DFT results

Task: estimate the ωB97X-D3(BJ) result for the product complex for the gas-phase protonolysis reaction WCl$_{5}$ + N$_{2}$H$_{4}$ → W(NH$_{2}$NH)Cl$_{4}$ + HCl (doublet state).
Answer: interatomic distance R(W-Cl) for the bond cleaved during the reaction 4.51 Å, Mayer bond order of the W–Cl bond broken in the reaction 0.00, interatomic distance R(H-N) for the bond cleaved during the reaction 1.93 Å, Mayer bond order of the H–N bond broken in the reaction 0.04, W-N internuclear distance for the bond formed in going from reactants to products 2.01 Å and W-N MBO (bond formed on reaction) 1.50

Q: What does ωB97M(2)//PBE0-D3(BJ) give for the gas-phase reaction Ir(nacnac)3 → Ir(nacnac)2 + nacnac (nacnac: N,N'-dimethyl-2,4-pentanediiminato) (remark: not checked against measurements)?
A: The bond dissociation enthalpy at 298 K is 382.5 kJ/mol.

Q: What does transition-state theory on optB88-vdW//r2SCAN+rVV10 give for the reaction O-H* + Ru(acac)3 → O-Ru(acac)2* + Hacac (Ru(acac)3 = tris(acetylacetonato)ruthenium) at a full inhibitor layer of acetic acid (bound by AcOH + OH* → C2H3O2* + H2O; 3.4 per nm²), less one molecule per cell, on a-SiO$_{2}$ with an OH site density of 4.1 sites/nm² (1.45 nm² surface unit cell, gas-phase pressure of 10 Pa) (remark: not checked against measurements; one patch of a glass that a learned potential made; the slab has a lower form; with estimated vibrations)?
A: The log10(k$_{des}$/s⁻¹) of the gaseous product at 250 °C is 12.2.

Q: What does HSE06 give for a missing lanthanum atom (V$_\text{La}$) in hexagonal lanthanum oxide (P$\bar{3}$m1) (charge -2, spin 1/2, about Cs symmetry, nucleus: La with 8 O at 2.34 to 2.88 Å, 2.75 Å from the atom with the most spin) (remark: this charge is never the stable one; the state is in doubt; the isotropic part lacks core polarization)?
A: The A$_{iso}$(¹³⁹La) is -22.2 MHz and the axial component T of the ¹³⁹La A-tensor (A∥ = a$_{iso}$ + 2T) is -1.54 MHz.

Q: What does r2SCAN give for Zn_Si substitution at the Σ11 (113)[1$\bar{1}$0] STGB in CaF2-type CoSi$_{2}$ (with 1.07 solute atoms per square nanometre) (remark: not checked against measurements)?
A: The most-stable-site segregation energy, bulk CoSi$_{2}$ same-site reference, negative when bound is -1.03 eV.

Q: What does HSE06+rVV10 on r2SCAN+rVV10 geometries give for one Mn atom on free-standing monolayer 1T-TiS2 with one S vacancy in the upper face (remark: the same calculation in r2SCAN+rVV10 missed its lab check)?
A: The penetration transition-state energy vs. free atom is -0.88 eV and the transition-state energy for passing through the sheet, relative to an adatom on the pristine sheet is 2.05 eV.

Q: What does HSE06 give for Ba on Si's site in diamond cubic Si (Fd-3m)?
A: The d$_{NN}$(Ba–Si) at q = +1 is 2.85 Å, the Ba displacement from the ideal lattice site, charge state +1 is 1.18 Å, the d$_{NN}$(Ba–Si) at q = 0 is 2.87 Å, the Ba displacement from the ideal lattice site, charge state 0 is 1.19 Å, the d$_{NN}$(Ba–Si) at q = -1 is 3.00 Å and the Ba displacement from the ideal lattice site, charge state -1 is 1.19 Å.

Q: What does optB88-vdW//r2SCAN+rVV10 give for the reaction [CH3O3S]* + Ru(EtCp)2 → EtCp* + [CH3O3S]Ru(EtCp)* (Ru(EtCp)2 = bis(ethylcyclopentadienyl)ruthenium) at a full inhibitor layer of methanesulfonic acid (bound by MeSO3H → CH3SO3* + ½ H2; 5.7 per nm²), less one molecule per cell, on bare Ru(0001) (1.57 nm² cell) (remark: not checked against measurements; from a constrained structure, not a true saddle)?
A: The E$_{TS}$ relative to the separated reactants is 6.00 eV and the E$_{TS}$ − E$_{IS}$, with the adsorbed state as initial state (IS) is 7.02 eV.

Q: What does r2SCAN+rVV10 give for Ca:HfO$_{2}$ in the antipolar Pbca phase, 3.12 cation% Ca, with compensating V_O on 1.56% of O sites (ε$_{xx}$ = ε$_{yy}$ = -1% referred to the polar phase's (111) plane, this phase's own lowest-energy orientation, one SQS realization, Hf$_{31}$CaO$_{63}$)?
A: The cell volume per cation is 32.81 Å^3 and the in-plane film stress, averaged over the two in-plane directions (tensile > 0) is -2.9 GPa.

Task: estimate the ωB97X-D3(BJ) result for the reactant complex of the gas-phase reaction SiCl3(CH2CH2CH3) + Si(OCH3)(OSiH3)3 → SiCl2(OCH3)(CH2CH2CH3) + SiCl(OSiH3)3 (singlet; second reactant: a molecular model of a methoxy group; surface modeled: silica).
Answer: Si-Cl internuclear distance for the bond formed in going from reactants to products 3.78 Å and Si-Cl MBO (bond formed on reaction) 0.00

Task: estimate the HSE06 result for polar orthorhombic (Pca21) Hf0.5Zr0.5O2 with Al on 12.5% of the cation sites, Si on 6.25% of the cation sites and compensating vacancies on 3.12% of the O sites (stress-free, one quasi-random Hf13Zr13Al4Si2O62 cell) (remark: not checked against measurements; the polar phase is strongly distorted).
Answer: theoretical band gap E$_{g}$ (counting any defect levels) 4.83 eV

Task: estimate the RPBE result for Co diffusion along the Σ5 (210)[001] symmetric tilt grain boundary in bcc Nb (remark: the same calculation in r2SCAN missed its lab check).
Answer: energy difference between substitutional Co and the most stable state of Co there 0.24 eV, energy of substitutional Co paired with an Nb-site vacancy, relative to the lowest-energy Co state there 0.86 eV and ΔE of the Co interstitial or interstitialcy vs. the most stable Co configuration there 0.00 eV

Q: What does r2SCAN give for an O atom (of a hydroxyl; neighbours Zn at 2.05 Å (which has 4 O), In at 2.12 Å (5 O); H at 0.967 Å; 0.97 Å from the defect) at interstitial H (charge +1; as a hydroxyl; nearest metals In at 2.5 Å, Zn at 2.6 Å, Zn at 2.8 Å, Ga at 2.9 Å and Zn at 3.2 Å) in amorphous InGaZnO4 of low density (5.53 g/cm³) (remark: such values missed their lab check; a learned potential made the glass)?
A: The ¹⁷O quadrupolar coupling constant C_Q is -6.29 MHz and the quadrupole asymmetry parameter η is 0.54.

Task: estimate the scalar-relativistic ωB97M-V result for an isolated B⁰–K⁰ atom pair (vs. E$_{cm}$, classical scattering on the repulsive part of V(r), lowest state found) (remark: not checked against measurements).
Answer: momentum-transfer cross section at 100 eV 2.06 Å², momentum-transfer cross section at 300 eV 1.04 Å², momentum-transfer cross section at 1000 eV 0.403 Å² and momentum-transfer cross section at 3000 eV 0.150 Å²

Task: estimate the PBEsol (partly with r2SCAN force constants) + T-matrix and Boltzmann transport result for a hydrogen dopant on an oxygen site (H$_\text{O}$) in monoclinic hafnium oxide (threefold O site, charge -1, H relaxed off the site, no free-carrier scattering, 1e20 defects/cm³, axes a < b < c) (remark: the same calculation in r2SCAN missed its lab check on dopants that give free carriers; the defect's scattering is probably a little low; the change in the bonds probably reaches beyond the atoms calculated; the host's anharmonic force constants fit less well than usual; rough, as an atom is too loosely held to be harmonic).
Answer: lattice thermal conductivity κ$_{lat}$ in the [100] direction at 300 K 10.2 W m⁻¹ K⁻¹, b-axis lattice thermal conductivity κ$_{lat}$ at 300 K 11.3 W m⁻¹ K⁻¹ and κ$_{ph}$ (⊥ ab, T = 300 K) 8.91 W m⁻¹ K⁻¹

Q: What does HSE06 (relaxed in HSE06) give for O-site F in amorphous Ga-Zn mixed oxide ([Ga]:[Zn] = 1:2) (in place of an O atom that was bonded to four Zn atoms at 1.96, 1.97, 1.99 and 2.00 Å) (remark: a learned potential made the glass; not checked against measurements; one site in one model)?
A: The charge-state transition level (-/+) under the CBM is -0.37 eV.

Task: estimate the rev-vdW-DF2//PBE0-D3(BJ) result for the gas-phase reaction CH2CHOH → CH2CO + H2 (remark: not checked against measurements).
Answer: reaction enthalpy at 298 K 56.5 kJ/mol

Task: estimate the harmonic transition-state theory on optB88-vdW//rev-vdW-DF2 result for MoO$_{2}$(NH)* → MoO(OH)N* on the Mo/N-terminated β-Mo$_{2}$N(001) surface (remark: the same calculation in rev-vdW-DF2 missed its lab check on barriers).
Answer: decadic logarithm of the forward rate coefficient in s⁻¹ at 200 °C -5.3, decadic logarithm of the forward rate coefficient in s⁻¹ at 300 °C -2.1, decadic logarithm of the forward rate coefficient in s⁻¹ at 400 °C 0.1 and log10 k$_{r}$ (s⁻¹) for the reverse reaction at 300 °C 0.6

Task: estimate the rev-vdW-DF2 result for SiH$_{2}$SiH$_{2}$ adsorbed on the Ni/Si-terminated NiSi(111) surface (remark: this method missed its lab check).
Answer: E$_{form}$ using SiH$_{4}$ gas and H$_{2}$ gas as references -1.33 eV

Task: estimate the r2SCAN result for an O atom (bonded to 3 Ga; 2.78 Å from the defect) at an O vacancy holding one H (charge +1; as H on metal; the missing O was bonded to 3 Ga; nearest metals Ga at 1.7 Å, Ga at 2.5 Å, Ga at 2.6 Å, Ga at 3.6 Å and Ga at 3.6 Å) in amorphous Ga2O3 (remark: such values missed their lab check; a learned potential made the glass; includes a lasting rearrangement of the glass; the sign means little, as η is near 1).
Answer: ¹⁷O quadrupolar coupling constant C_Q 5.53 MHz and quadrupole asymmetry parameter η 0.99

Task: estimate the r2SCAN+rVV10//rev-vdW-DF2 result for O atom transfer from adsorbed cyclo[C(CH$_{2}$CH$_{3}$)(O)CHCHCHCH] to the Rh(211) surface to leave adsorbed EtCp (remark: not checked against measurements; the slab's lower magnetic state isn't used).
Answer: reaction energy at infinite separation of the adsorbed species -1.00 eV

Task: estimate the RPBE//r2SCAN+rVV10 result for the reaction 1/2 H2(g) → H(surface) on clean Pd(111) surface after uptake of 3.8 H atoms/nm² (simulation cell with a 0.79 nm² cross-section parallel to the surface) (remark: r2SCAN+rVV10 missed its lab check; its electronic state is in doubt; r2SCAN+rVV10's magnetism here may be an artefact).
Answer: avg. reaction energy, zero to current coverage -0.36 eV and avg. reaction energy, initial coverage 1.3 nm⁻², final coverage as stated -0.37 eV

Q: What does HSE06 give for V_O near the a-HfO$_{2}$/a-In$_{2}$O$_{3}$ interface (site with 1 Hf and 3 In neighbors in amorphous In$_{2}$O$_{3}$, 1.3 Å away from interface 1) (remark: one site in one model; shallow levels aren't counted; a nearby site is lower; a lower state of another sort isn't counted; a lower structure may be missing)?
A: The most stable charge state over the full E$_{F}$ range of the a-In$_{2}$O$_{3}$ bandgap is 2 e.

Q: What does RPBE//rev-vdW-DF2 give for Ta(HCl)(NH$_{2}$)Cl* on the N-terminated ε-TaN(10$\bar{1}$1) surface (remark: the same calculation in rev-vdW-DF2 missed its lab check; some starts fell apart, so it may be short-lived)?
A: The formation energy ΔE$_{f}$ with respect to solid tantalum and gaseous HCl, NH$_{3}$ and H$_{2}$ is -2.36 eV.